Calculated properties

[r²SCAN] O-site F dopant in a-InGaZnO4 (3 K/ps quench), oxygen position formerly bound to one zinc (1.97 Å) and three indium atoms (2.10, 2.27, 2.45 Å) (remark: a learned potential made the glass; not checked against measurements; one site in one model; includes a lasting rearrangement of the glass): transition level below conduction band (+1/-1) = -0.65 eV
[HSE] O-site N dopant in amorphous InGaZnO (In/Ga/Zn = 5/1/6), O site originally coordinated by three Zn at 1.94, 1.97 and 2.03 Å and one In at 2.10 Å (remark: a learned potential made the glass; not checked against measurements, and a related check on crystals missed; the RPA puts such levels lower in energy; one site in one model): transition level below conduction band (+1/-1) = 0.40 eV